Computed values

formula & space group & method & mean distance from the K site to its 15 nearest neighbours [Å] \\
\hline
K4AgAlSn2 & C2/m, no. 12 & DFT (PBEsol) & 3.913 \\